We ran r2SCAN meta-GGA on orthorhombic Sc3Rh (#62) and found that its reflectance (450 nm) is 42 %, its reflectance (550 nm) is 50 %, its reflectance (633 nm) is 54 % and its reflectance (650 nm) is 54 %.
We ran r2SCAN meta-GGA on tetragonal Hf2Ni2Sn (#136) and found that its reflectance (450 nm) is 52 %, its reflectance (550 nm) is 54 %, its reflectance (633 nm) is 56 % and its reflectance (650 nm) is 56 %.
We ran r2SCAN meta-GGA on Pd4Ag3Bi2 (P-3m1) and found that its reflectance (450 nm) is 47 %, its reflectance (550 nm) is 52 %, its reflectance (633 nm) is 53 % and its reflectance (650 nm) is 54 %.
When tetragonal Ca2Rh4GaAs3 (#115) is calculated with r2SCAN meta-GGA, the reflectance (450 nm) is 45 %, the reflectance (550 nm) is 53 %, the reflectance (633 nm) is 58 % and the reflectance (650 nm) is 58 %.
When orthorhombic SrAu3Al3 (#59) is calculated with r2SCAN meta-GGA, the reflectance (450 nm) is 47 %, the reflectance (550 nm) is 56 %, the reflectance (633 nm) is 71 % and the reflectance (650 nm) is 72 %.
When orthorhombic Zr2RhGe (#26) is calculated with r2SCAN meta-GGA, the reflectance (450 nm) is 51 %, the reflectance (550 nm) is 56 %, the reflectance (633 nm) is 57 % and the reflectance (650 nm) is 57 %.
We ran r2SCAN meta-GGA on tetragonal CaZrIr4Si4 (#123) and found that its reflectance (450 nm) is 43 %, its reflectance (550 nm) is 49 %, its reflectance (633 nm) is 49 % and its reflectance (650 nm) is 50 %.
When Ca8In (I4/mmm) is calculated with r2SCAN meta-GGA, the reflectance (450 nm) is 52 %, the reflectance (550 nm) is 69 %, the reflectance (633 nm) is 72 % and the reflectance (650 nm) is 73 %.
When SrCu2Ga (R-3m) is calculated with r2SCAN meta-GGA, the reflectance (450 nm) is 51 %, the reflectance (550 nm) is 56 %, the reflectance (633 nm) is 72 % and the reflectance (650 nm) is 73 %.
When cubic SrAu3Sc4O12 (#204) is calculated with r2SCAN meta-GGA, the reflectance (450 nm) is 22 %, the reflectance (550 nm) is 17 %, the reflectance (633 nm) is 16 % and the reflectance (650 nm) is 16 %.
When hexagonal SnTa3Te6 (#193) is calculated with r²SCAN+rVV10, the reflectance (450 nm) is 39 %, the reflectance (550 nm) is 39 %, the reflectance (633 nm) is 39 % and the reflectance (650 nm) is 39 %.
When cubic Ba4AgTi3O12 (#229) is calculated with r2SCAN meta-GGA, the reflectance (450 nm) is 15 %, the reflectance (550 nm) is 10 %, the reflectance (633 nm) is 8 % and the reflectance (650 nm) is 9 %.
We ran r2SCAN meta-GGA on rhombohedral BaNiIrCu (#160) and found that its reflectance (450 nm) is 55 %, its reflectance (550 nm) is 52 %, its reflectance (633 nm) is 51 % and its reflectance (650 nm) is 50 %.
When tetragonal Ca2Ge2Bi (#127) is calculated with r²SCAN+rVV10, the reflectance (450 nm) is 52 %, the reflectance (550 nm) is 56 %, the reflectance (633 nm) is 50 % and the reflectance (650 nm) is 50 %.
We ran r2SCAN meta-GGA on tetragonal SrPd4Si4 (#87) and found that its reflectance (450 nm) is 54 %, its reflectance (550 nm) is 49 %, its reflectance (633 nm) is 46 % and its reflectance (650 nm) is 46 %.
We ran r2SCAN meta-GGA on tetragonal CaRuAl4Si2 (#123) and found that its reflectance (450 nm) is 46 %, its reflectance (550 nm) is 48 %, its reflectance (633 nm) is 51 % and its reflectance (650 nm) is 52 %.